First-principles data

| compound | symmetry | theory | result | expt. |
|---|---|---|---|---|
| copper aluminum telluride | P-4m2 | r2SCAN+rVV10 | formation energy -0.39 eV per atom | - |
| arsenopyrite-type RuSbS | - | DFT-r2SCAN | formation energy -0.54 eV per atom | - |
| Mg<sub>6</sub>In<sub>2</sub>N | P4/mmm | DFT-r2SCAN | total magnetic moment per atom 0.00 Bohr magnetons per atom | - |
| Ba₃AlO₃NHF (010) surface | P2₁2₁2₁, no. 19 | band alignment in G0W0 (on r2SCAN's bands) | ionisation energy of the most stable surface (G₀W₀) 4.32 eV; electron affinity from one-shot GW -1.48 eV | - |
| LiCdAlF<sub>6</sub> | P-6c2 | DFT-HSE06 | calculated minimum vertical gap between the valence and conduction bands 7.66 eV | - |
| Fe<sub>24</sub>PoS<sub>47</sub> | Pm | DFT-r2SCAN | volume 13.7 Å3/atom | - |
| zinc(II) selenide | P-3m1 | r2SCAN+rVV10 | compression modulus 29 GPa | ZnSe (F-43m): bulk modulus = 64 GPa |
| wadsleyite (Mg2SiO4) | Imma | DFT-r2SCAN | shear modulus 115 GPa; elastic modulus 283 GPa | shear modulus = 111 GPa (wadsleyite, polycrystal, finite-strain fit to zero pressure, ultrasonic interferometry); Mg2SiO4 (orthorhombic, Pnma): Young's modulus = 201 GPa (polycrystal, 293 K, isotropic average from single-crystal data) |